Simulation summary

* perovskite BaZrO3 with 1 In for Zr and 1 Nb for Zr in 8 formula units, lowest arrangement found, stress-free, space group P-1, pseudocubic axes a ≤ b ≤ c, single domain at 0 K and fixed strain: r2SCAN+rVV10 with PBEsol's Born charges and ε∞ (remark: this method missed its lab check; its symmetry isn't settled) lowest principal static permittivity 44.5, middle principal static permittivity 69.8, highest principal static permittivity 71.6
* reaction Rh(acac)(cod)(g) + 1/2 CH3OH(g) → Rh(s) + cod(g) + Hacac(g) + 1/2 HCHO(g), Hacac: acetylacetone (enol), acac: acetylacetonate, cod: 1,5-cyclooctadiene: ωB97M-V with measured sublimation enthalpies (remark: this method missed its lab check) reaction enthalpy at 298 K -0.03 eV
* amorphous mixed oxide of indium, gallium and zinc in the atomic proportions 4:1:1, O atom (neighbours Zn at 1.96 Å (which has 4 O), In at 2.11 Å (5 O), In at 2.15 Å (4 O), In at 2.40 Å (5 O); 2.64 Å from the defect) at an O vacancy holding two H (charge 0; as two H on metals; the missing O was bonded to 3 In and 1 Zn; nearest metals In at 2.2 Å, Zn at 2.2 Å, In at 2.3 Å, In at 2.5 Å and Ga at 3.2 Å): HSE06 on r2SCAN geometries (remark: such values missed their lab check; a learned potential made the glass) quadrupole coupling C_Q of ¹⁷O 2.72 MHz, field-gradient asymmetry η 0.65
* Si3N4 on Si(001), Si atom (bonded to 3 Si at 2.35 to 2.41 Å; 2.1 Å from the defect's centre; 5.1 Å into the Si from the interface) at a Si vacancy (charge -1; spin moment 1 μB; 3.8 Å into the Si from the interface) in a stack: HSE06 (remark: one small model of the interface; atoms move off their sites) intrinsic-atomic-orbital (IAO) charge of Si (ground state) -0.17 e